Computed values

compound  space group  case  experiment  functional  remark  result
SrI2·6H2O  P321  -  density 2.672 g/cm³ (298 K)  r2SCAN+rVV10  -  ρ_calc 2.83 g/cc; decomposition energy ΔE_d (compound minus competing phases) -12 meV/atom; energy of cohesion 3.60 eV per atom
AlGaGe₂Si₄Te₂  P3m1, trigonal  -  -  DFT-HSE06  -  theoretical energy band gap 1.3 eV
BeO  Pnma  -  BeO (P63mc): bulk modulus 224 GPa (room temperature or extrapolated to static limit)  r2SCAN+rVV10  -  bulk modulus 206 GPa
Na3B4C4  P-6m2  -  -  DFT-r2SCAN  -  E_f -0.1 eV per atom
Ir₂CoSe₄  Fd3̄m, cubic  temperature: 300  -  DFT-r2SCAN  without scattering by spins  largest eigenvalue of κ_lat (r2SCAN, phonon BTE, T = 300 K) 15.87 W m⁻¹ K⁻¹; directionally averaged lattice thermal conductivity κ_l at 300 K for a monoisotopic composition (Peierls–Boltzmann equation, r2SCAN) 16.25 W m⁻¹ K⁻¹; aa component of the lattice thermal conductivity tensor at 300 K (BTE with r2SCAN force constants) 15.87 W m⁻¹ K⁻¹; lattice thermal conductivity along the b axis at 300 K (BTE, r2SCAN) 15.87 W m⁻¹ K⁻¹; κ_ph ∥ c (300 K, BTE, r2SCAN) 15.87 W m⁻¹ K⁻¹
SiTe (silicon monotelluride)  Cmc2₁, orthorhombic  -  SiTe (amorphous): optical gap 1.24 eV (mobility edge to mobility edge transition, pump-probe reflectivity)  G0W0 with spin-orbit coupling  -  theoretical energy band gap 1.1 eV
AlGa₃O₆  R3̄, rhombohedral  -  -  DFT-HSE06  -  volume per atom 9 Å³ per atom
La2ZnO4  Pnma  -  -  DFT-r2SCAN  -  ion-clamped dielectric constant (r²SCAN) 3.88
YSi9O2  P-3m1  -  -  DFT-r2SCAN  -  volume per atom 18 Å³ per atom
Sb₄Te₂Se  R3̄m, rhombohedral  -  -  DFT-HSE06  without spin-orbit coupling  theoretical energy band gap 0.0 eV
Cd₂LaKTe₂S₂(011̄3) surface  P3̄m1, trigonal  -  -  r2SCAN+rVV10  -  IP 4.2 eV
Pr2FeAlN4  P21/m  (10-2) surface  -  DFT-r2SCAN  -  surface energy σ 1.4 J/m^2